Computed values

ordered Ga0.5Al0.5As0.5Sb0.5 (space group P3m1) by PBE → hole effective mass mh* harmonically averaged over directions 0.134 m₀
TiGe (space group F-43m) by r2SCAN → E_f 0.3 eV atom⁻¹
InGaAl4N6 (space group Cm) by PBEsol → CBM effective mass 0.25 m₀
rutile MgF2 (space group P42/mnm), -0.8% biaxial strain in the (001) plane by PBE+D3 → average electronic part of the relative permittivity 2.008; vs experiment: unstrained MgF2 (rutile, P42/mnm): electronic permittivity 1.91
ordered In0.5Ga0.25Al0.25Sb (space group Cm) by PBE → volume per atom 33 A^3/atom
pyrophanite (MnTiO3) by revTPSS → calculated Eg^dir 1.677 eV
InLiO (space group P4/mmm), -2.25% biaxial strain in the (001) plane by PBEsol → strain perpendicular to the (001) plane 0.433 %
CsCl-type SiRu (space group Pm-3m), on the lattice of AlRu by PBEsol (remark: doubtful) → near-Fermi-level density of states (DOS, window half-width ≈ 0.2 eV) 0.124 states/eV per atom
GeSb2SeTe3 (space group Imm2) by PBE → E_f -0.1 eV atom⁻¹
AuAg7InSn (space group Pm) by r2SCAN → a 5.101 Å, b-axis lattice constant 3.146 Å, unit-cell parameter c 11.87 Å, ρ_calc 10.41 g/cc, average nearest-neighbor distance 2.881 Å, ∠(a, c) of the conventional cell 96.72 °
YScN2 (space group Cm) by PBE (remark: doubtful: it includes the strain energy of another functional's geometry) → E − E(C2/m ordering) -10.06 meV/atom
Ga6N2As3Sb (space group P3m1) by PET-MAD-S 1.6 (machine-learned potential) → bulk modulus 77 GPa
ordered Ni2Si0.5Ge0.5O4 (space group F-43m), -1.5% biaxial strain in the (001) plane by PBE → ρ_calc 5.627 g/cc, average nearest-neighbor distance 1.818 Å, d_min(O–first shell) 1.670 Å, maximum first-shell bond length around oxygen 1.797 Å, strain perpendicular to the (001) plane 1.410 %
delafossite AgNiO2 (space group R-3m) by PBE → total magnetic moment per atom 0.2 μB/atom
MgInAlO4 (space group R3m), +2% uniaxial strain along [1-100], other dimensions held by PBE (remark: doubtful) → hole effective mass mh* harmonically averaged over directions 2.772 m₀
Ni2Cu3 (space group C2/m), -4.5% biaxial strain in the (001) plane by LDA → calculated bandgap energy 0.0 eV
TiO2 (space group P42/mnm), on the lattice of SnO2 by WC (remark: doubtful) → CBM effective mass 1.05 m₀; vs experiment: unstrained TiO2 (anatase, I41/amd): electron mass 1 m_e (single crystal)
Si2CGe (space group Pm), +2.4% uniaxial strain along [001] by WC → near-Fermi-level density of states (DOS, window half-width ≈ 0.2 eV) 0.118 states/eV per atom
GaAlN2 (space group P4/mmm) by PBE → E_f -0.6 eV atom⁻¹
Fe2Co3Ni3 (space group Pmc21), +1.8% shear strain between [001] and [010] by PBEsol → average nearest-neighbor distance 2.445 Å, d_min(Co–first shell) 2.436 Å, maximum first-shell bond length around cobalt 2.489 Å
Ga5AlN6 (space group Cm) by GFN1-xTB (tight binding) → bulk modulus 98 GPa
Zr3Au4 (space group R-3) by PBEsol → near-Fermi-level density of states (DOS, window half-width ≈ 0.4 eV) 0.920 states/eV per atom
YPbPS (space group P4/mmm) by PBE (remark: doubtful) → near-Fermi-level density of states (DOS, window half-width ≈ 0.2 eV) 0.054 states/eV per atom
NiSnSe (space group P213), -3% biaxial strain in the (111) plane, other dimensions held by PBE → near-Fermi-level density of states (DOS, window half-width ≈ 0.4 eV) 0.321 states/eV per atom, average in-plane stress (tensile positive) -7.312 GPa
SnGeSi4 (space group Imm2), -2.25% biaxial strain in the (001) plane, other dimensions held by GFN1-xTB (tight binding) (remark: without LO-TO splitting) → top zone-centre optical mode 502 cm-1
La5AgPb3 (space group P63/mcm), +2.4% biaxial strain in the (10-10) plane by PBE+D3(BJ) (remark: doubtful) → near-Fermi-level density of states (DOS, window half-width ≈ 0.4 eV) 0.951 states/eV per atom
AuGaSe2 (space group R3m) by PBE → ρ_calc 6.637 g/cc, average nearest-neighbor distance 2.500 Å, a 4.271 Å, average Ga-site bond length (4 nearest neighbors) 2.575 Å
Al4PAs3 (space group Pmm2) by PBEsol → wavenumber of the lowest-lying optical phonon at the Brillouin zone centre (negative if imaginary) 83.95 cm-1
GeS2 (space group Pa-3) by RPBE+D3 → E_f 0.0 eV atom⁻¹; vs experiment: GeS2 (phase not stated): formation enthalpy -125.4 kJ/mol (298 K)
CrMoC2 (space group P4/mmm) by PBE → E_f 0.1 eV atom⁻¹
ZrSnS4 (space group P-4m2) by PBEsol → E_f -0.9 eV atom⁻¹
MgZnS2 (space group Cm), +2.4% biaxial strain in the (001) plane, other dimensions held by PBEsol → calculated Eg^dir 2.436 eV